compound & space group & functional & mean atomic volume [Å^3/atom] \\
\hline
Mg2CdSe2Te & Cmc21 & PET-OMat-S (machine-learned potential) & 30.0 \\